Simulation summary

Calculations on a substitutional phosphorus impurity at the oxygen site (3-fold site) in Hf3TiO8 in No. 215 (1 in every 16 substituted) with WC (remark: doubtful: it includes the strain energy of another functional's geometry) yield a substitution energy E_sub of 8.53 eV.
Calculations on a substitutional magnesium impurity at the indium site in InAt3 in No. 12 (1 in every 8 substituted) with optB88-vdW (remark: doubtful: it includes the strain energy of another functional's geometry) yield a substitution energy E_sub of -0.65 eV.
With DFT (PBEsol), we obtain for a substitutional gallium impurity at the zinc site (site 2 of 3) in Sr2Zn4AlSn3 in No. 21 (1 in every 12 substituted) a substitution energy E_sub of 0.10 eV.
With DFT (r2SCAN), we obtain for a substitutional bismuth impurity at the silicon site in MgLaRhSi2 in No. 119 (1 in every 10 substituted) a substitution energy E_sub of 0.57 eV.
With DFT (PBEsol), we obtain for a substitutional hafnium impurity at the titanium site in TiPtCu4 in No. 216 (1 in every 4 substituted) a substitution energy E_sub of -0.71 eV.
Calculations on Pt substituting for Ag in Pd4AgZn5 in P4/mmm (1 in 4) with DFT (LDA) (remark: doubtful: it includes the strain energy of another functional's geometry) yield a substitution energy E_sub of -1.17 eV.
With vdW-DF3-opt2, we obtain for a substitutional hafnium impurity at the zirconium site (18-fold site) in Zr2Ru12Si7 in No. 174 (1 in every 4 substituted) (remark: doubtful: it includes the strain energy of another functional's geometry) a substitution energy E_sub of 0.30 eV.
Calculations on a substitutional germanium impurity at the aluminum site in ThNiAl in No. 157 (1 in every 9 substituted) with r²SCAN+rVV10+SOC (remark: doubtful: it includes the strain energy of another functional's geometry) yield a substitution energy E_sub of -0.23 eV.
With DFT (r2SCAN), we obtain for a substitutional gallium impurity at the iron site in FeIrO4 in No. 109 (1 in every 4 substituted) (remark: doubtful: the cells may be in different spin or electronic states, so their differences needn't come from the stated change) a substitution energy E_sub of -1.02 eV.
Calculations on Pd substituting for Ru in Ru2Al3 in I4/mmm (1 in 18) with DFT (PBEsol) yield a substitution energy E_sub of -0.52 eV.
Calculations on a substitutional zirconium impurity at the hafnium site (site 3 of 3) in Hf3NbMo2N6 in No. 146 (1 in every 12 substituted) with DFT (PBEsol) yield a substitution energy E_sub of 0.00 eV.
Calculations on a substitutional molybdenum impurity at the manganese site in MnPt4PdAs in No. 123 (1 in every 4 substituted) with DFT (PBEsol) yield a substitution energy E_sub of 0.32 eV.
Calculations on a substitutional cadmium impurity at the silver site in Ag2GeS3 in No. 8 (1 in every 12 substituted) with PET-OMat-S (machine-learned potential) yield a substitution energy E_sub of -0.53 eV.
With HSE06+D3(BJ), we obtain for a substitutional aluminum impurity at the indium site in InGeTe in No. 166 (1 in every 8 substituted) a substitution energy E_sub of -0.27 eV.
With vdW-DF, we obtain for a substitutional arsenic impurity at the selenium site (site 2 of 2) in Pb3SSeTe in No. 156 (1 in every 6 substituted) (remark: doubtful: it includes the strain energy of another functional's geometry) a substitution energy E_sub of 1.89 eV.
With r²SCAN+D3(BJ)-ATM, we obtain for a substitutional tellurium impurity at the sulfur site (site 2 of 2) in 4H-SnS2 (1 in every 16 substituted) a substitution energy E_sub of 1.00 eV.
With DFT (r2SCAN), we obtain for a substitutional carbon impurity at the nitrogen site (6-fold site) in Mg3MnN3 in No. 63 (1 in every 12 substituted) a substitution energy E_sub of 2.78 eV.
With PET-MAD-S 1.6 (machine-learned potential), we obtain for a substitutional gold impurity at the copper site in Ir7Cu in No. 225 (1 in every 4 substituted) a substitution energy E_sub of 0.97 eV.
With DFT (r2SCAN), we obtain for a substitutional zirconium impurity at the yttrium site in KYSiS4 in No. 4 (1 in every 4 substituted) a substitution energy E_sub of 2.31 eV.
With hybrid DFT (HSE06), we obtain for Mo substituting for Nb in TiNbCN in I41md (1 in 8) a substitution energy E_sub of 1.83 eV.
Calculations on a substitutional germanium impurity at the gallium site (site 1 of 3) in Y2AuZn3Ga4 in No. 21 (1 in every 12 substituted) with PET-OMAD-S (machine-learned potential) yield a substitution energy E_sub of 0.28 eV.
Calculations on a substitutional lead impurity at the bismuth site in Zr2BiAs in No. 194 (1 in every 8 substituted) with PET-MAD-S 1.6 (machine-learned potential) yield a substitution energy E_sub of 0.70 eV.
Calculations on a substitutional lead impurity at the tin site (site 1 of 3) in Ba2Ir3AgSn4 in No. 21 (1 in every 12 substituted) with DFT (r2SCAN) yield a substitution energy E_sub of 0.68 eV.
With PET-OMat-S (machine-learned potential), we obtain for a substitutional titanium impurity at the zirconium site in Zr6C2N in No. 162 (1 in every 18 substituted) a substitution energy E_sub of 0.18 eV.
With DFT (r2SCAN), we obtain for a substitutional manganese impurity at the zinc site in Zn2AlTe4 in No. 111 (1 in every 8 substituted) a substitution energy E_sub of -0.24 eV.
With SevenNet-l3i5 (machine-learned potential), we obtain for Lu substituting for Sr in CsSrCO3F in Amm2 (1 in 4) a substitution energy E_sub of 0.39 eV.
Calculations on a substitutional germanium impurity at the rhenium site in ReSTe in No. 216 (1 in every 16 substituted) with optB86b-vdW (remark: doubtful: it includes the strain energy of another functional's geometry) yield a substitution energy E_sub of 1.62 eV.
Calculations on a substitutional boron impurity at the germanium site in ZnGePAs in No. 24 (1 in every 8 substituted) with PET-OMat-S (machine-learned potential) yield a substitution energy E_sub of 0.71 eV.
Calculations on Sn substituting for Sb in Y2Pd6Sb3 in P31m (1 in 9) with DFT (r2SCAN) yield a substitution energy E_sub of 0.17 eV.
With hybrid DFT (HSE06), we obtain for a substitutional silicon impurity at the gallium site (5-fold site) in La2ZnGa3Al4 in No. 115 (1 in every 12 substituted) a substitution energy E_sub of 0.49 eV.
With hybrid DFT (HSE06), we obtain for a substitutional silicon impurity at the indium site in InAlBP3 in No. 31 (1 in every 4 substituted) (remark: doubtful: it includes the strain energy of another functional's geometry) a substitution energy E_sub of 0.73 eV.
Calculations on a substitutional phosphorus impurity at the arsenic site in In3AlN3As in No. 6 (1 in every 4 substituted) with hybrid DFT (HSE06) (remark: doubtful: the cells may differ in a second way, such as a distortion that only some of them made, so their differences needn't come from the stated change) yield a substitution energy E_sub of -0.56 eV.